{"compound": "non-crystalline HfO2 (OH coverage 6.7 nm⁻²) carrying the Ru(chd)(CO)2* fragment of Ru(chd)(CO)3 → Ru(chd)(CO)2* + CO", "system": "reaction Ru(chd)(CO)2* + H2 → RuH(CO)2(chd·H)* (and then RuC8H10O2 leaves to the gas), in-plane cell area 1.19 nm², pressure of the gas 10 Pa", "method": "transition-state theory on optB88-vdW//r2SCAN+rVV10", "remark": "not checked against measurements; a higher saddle may lie on the way; a lower path may exist; an upper limit; one patch of a glass that a learned potential made", "lg(r_net / s⁻¹) per site, competing pathways excluded, T = 150 °C": -4.2, "lg(r_net / s⁻¹) per site, competing pathways excluded, T = 250 °C": -2.6, "lg(r_net / s⁻¹) per site, competing pathways excluded, T = 350 °C": -1.5, "lg(r_net / s⁻¹) per site, competing pathways excluded, T = 450 °C": -0.7}